* niobium molybdenum oxide Nb$_2$MoO$_6$ (P6$_3$/mcm, #193): r²SCAN maximum atomic magnetic moment μ$_{max}$ 1.39 μ_B, μ_0M_s 0.45 T, absolute DOS spin polarization at E$_F$ 96 %, min(E$_{non}$-FM) − E$_{FM}$ 26 meV per magnetic atom
* FeCN$_3$H$_6$S$_2$ (P$\bar{1}$, #2): r2SCAN+rVV10 maximum atomic magnetic moment μ$_{max}$ 3.27 μ_B, μ_0M_s 0.00 T, min(E$_{non}$-FM) − E$_{FM}$ -578 meV per magnetic atom
* hafnium iron arsenide HfFe$_4$As$_4$ (P$\bar{3}$m1, #164): r2SCAN+rVV10 maximum atomic magnetic moment μ$_{max}$ 2.99 μ_B, μ_0M_s 0.00 T, absolute DOS spin polarization at E$_F$ 0.00 %, min(E$_{non}$-FM) − E$_{FM}$ -31.3 meV per magnetic atom
* Hf-Ti-Cr-Mn compound HfTiCrMn$_3$ (R$\bar{3}$m, #166): r²SCAN maximum atomic magnetic moment μ$_{max}$ 2.61 μ_B, μ_0M_s 0.43 T, absolute DOS spin polarization at E$_F$ 27 %
* lanthanum ytterbium telluride La$_2$Yb$_2$Te$_5$ (P2$_1$/m, #11): r2SCAN+rVV10 (remark: the magnetic order is undecided) maximum atomic magnetic moment μ$_{max}$ 0.10 μ_B, μ_0M_s 0.00 T, absolute DOS spin polarization at E$_F$ 42 %, min(E$_{non}$-FM) − E$_{FM}$ 2 meV per magnetic atom
* scandium oxide Sc$_3$O$_5$ (P2$_1$/c, #14): r²SCAN (remark: the magnetic order is undecided) maximum atomic magnetic moment μ$_{max}$ 0.55 μ_B, μ_0M_s 0.06 T, min(E$_{non}$-FM) − E$_{FM}$ 0.0 meV per magnetic atom
* Ti3S4F (P-3c1): r2SCAN+rVV10 (remark: the magnetic order is undecided) maximum atomic magnetic moment μ$_{max}$ 0.56 μ_B, μ_0M_s 0.00 T, absolute DOS spin polarization at E$_F$ 0.00 %, min(E$_{non}$-FM) − E$_{FM}$ -1 meV per magnetic atom
* manganese gold antimonide Mn$_2$Au$_3$Sb$_3$ (P4/mmm, #123): r2SCAN+rVV10 maximum atomic magnetic moment μ$_{max}$ 4.11 μ_B, μ_0M_s 0.00 T, absolute DOS spin polarization at E$_F$ 0.00 %, min(E$_{non}$-FM) − E$_{FM}$ -26 meV per magnetic atom